When hexagonal SiSn in P6₃mc (biaxially strained by +1% in the (0001) plane) is calculated with hybrid DFT (HSE06) (remark: without LO-TO splitting), the top optical phonon is 356 cm-1.
We ran PET-OMat-S (machine-learned potential) on triclinic Mo₃WO₁₂ in P1 and found that its shear modulus (Hill average) is 30.32 GPa, its Young's modulus (Hill average) is 73.06 GPa, its highest zone-centre vibration of the computed cell is 964.8 cm⁻¹, its energy of mixing from WO3 and MoO3 in the P21/c structure is 8.958 meV/atom, its Poisson's ratio (Hill average) is 0.205 and its longitudinal speed of sound in a polycrystal is 4.076 km/s.
We ran hybrid DFT (HSE06) on cubic KRbTe in F4̄3m and found that its computed smallest direct gap is 2.894 eV.
When trigonal TaPt₂S₃Se₃ in P3m1 (uniaxially strained by -0.8% along [11̄00]) is calculated with optB86b-vdW, the computed band gap is 0.00 eV.
When tetragonal CsCuC₂ in P4₂/mmc (uniaxially strained by +0.75% along [110]) is calculated with PET-OMAD-S (machine-learned potential), the volume is 27.2 Å³/atom.
When tetragonal Mg₂ZnN₂ in I4/mmm (external pressure of 4 GPa) is calculated with LC-ωPBE, the computed smallest direct gap is 6.240 eV.
When trigonal AlGaSb₂ in P3m1 (periodic 3/3 multilayer) is calculated with DFT-PBEsol, the volume is 28.8 Å³/atom.
When monoclinic Mn₂F₃I in Cm is calculated with r²SCAN+D3(BJ) (remark: not the ground state), the net moment is 1.67 μB/atom.
When monoclinic Ni₃PdAg in C2/c is calculated with hybrid DFT (HSE06) (remark: doubtful: the cell isn't fully relaxed), the volume is 13.9 Å³/atom.
We ran hybrid DFT (HSE06) on tetragonal BaSc₂As₂ in I4/mmm and found that its computed band gap is 0.00 eV.
When MgTiTa in P4/nmm is calculated with AM05, the density of states within about 0.2 eV of the Fermi level is 0.938 states/eV per atom.
We ran PBEsol+U on tetragonal SrMg₂Hf₂O₇ in I4/mmm and found that its mean electron mass is 0.51 m_e.
We ran HISS on orthorhombic TaWNi in Ima2 and found that its volume is 14.5 Å³/atom.
We ran DFT (r2SCAN) on orthorhombic Mo₃Al in Cmcm and found that its phonon-limited resistivity at 300 K is 44.7 μΩ cm. As measured, Mo3Al (Pm-3n) has a resistivity of 45.9 μΩ cm (293 K).
We ran N12 on monoclinic Sr₂Sb₂O₅ in C2/m and found that its volume is 17.8 Å³/atom.
When tetragonal Ba₂SrNa in P4mm is calculated with DFT-PBEsol, the elastic constant C13 is 8.73 GPa, the elastic constant C33 is 11.16 GPa, the elastic constant C44 is 10.48 GPa, the Drude plasma energy (mean over directions) is 2.161 eV, the Drude plasma energy (in the basal plane) is 2.367 eV and the resistivity times mean free path, ρλ (mean over directions) is 29.30 10⁻¹⁶ Ω m².